Simulation summary

r2SCAN predicts that Li2Rh3Si5(121) surface [Ibam, no. 72] has a surface energy σ of 1.19 J/m^2.
r2SCAN gives Ba2O6PbTi(010) surface [Pmc2_1, no. 26] a surface energy σ of 0.86 J/m^2.
r²SCAN+rVV10 gives NiAs-type MgPo(20-21) surface a surface energy σ of 0.51 J/m^2.
r2SCAN gives Au2S2Sn(10-1) surface [P2_1/c, no. 14] a surface energy σ of 0.11 J/m^2.
r2SCAN predicts that the (131) surface of Ta3W2B [Cmcm] has a surface energy σ of 3.22 J/m^2.
r2SCAN predicts that the (-112) surface of Cs2TiSnW2O8(AsO4)2 [P1] has a surface energy σ of 0.44 J/m^2.
r²SCAN+rVV10 gives AsInTeZn(11-20) surface [R3m, no. 160] a surface energy σ of 0.58 J/m^2.
r2SCAN gives PbTe3Th(101) surface [Fddd, no. 70] a surface energy σ of 0.28 J/m^2.